First-principles data

FeGaMg in I4mm
functional: SevenNet-0 (machine-learned potential)
remark: not the ground state
volume: 14.7 Å³ per atom

AlIr2VY in I-4m2
functional: HSE06
volume: 17.7 Å³ per atom

CdMgTe2 in Pmc21
functional: r2SCAN
volume: 34.5 Å³ per atom

La3O12Ta2Y2 in Cm
functional: SevenNet-l3i5 (machine-learned potential)
volume: 15.0 Å³ per atom